With DFT (r2SCAN), we obtain for YPt5 (P63mc) (remark: the magnetic order is undecided) a net magnetic moment of 0.07 μB per atom.
With r²SCAN+D4, we obtain for SiNH6F2 (P-3) a net magnetic moment of 0.00 μB per atom.
With DFT (PBEsol), we obtain for Cs3Pd6Se8 (Amm2) a net magnetic moment of 0.00 μB per atom.
Calculations on CaTa2O6 (Pmc21) with DFT (PBE) yield a net magnetic moment of 0.00 μB per atom.
With DFT (r2SCAN), we obtain for Be2B2O3 (I41/amd) a net magnetic moment of 0.00 μB per atom.
With rev-vdW-DF2, we obtain for Lu4CO2Se2 (R-3m) a net magnetic moment of 0.00 μB per atom.
With r²SCAN+rVV10, we obtain for EuBi2O4 (C2/m) (remark: the magnetic order is undecided) a net magnetic moment of 0.97 μB per atom.
Calculations on Mn4NF5 (P1) with r²SCAN+U yield a net magnetic moment of 0.00 μB per atom.
With DFT (r2SCAN), we obtain for Sr2FeO3Cl (P4/nmm) a net magnetic moment of 0.00 μB per atom.
Calculations on Ba2Mn3O8 (C2/m) with DFT (r2SCAN) yield a net magnetic moment of 0.00 μB per atom.
With r²SCAN+U, we obtain for Fe5O7 (Cm) (remark: the magnetic order is undecided) a net magnetic moment of 0.33 μB per atom.
Calculations on Na3VSe4 (P-421c) with DFT (PBE) yield a net magnetic moment of 0.00 μB per atom.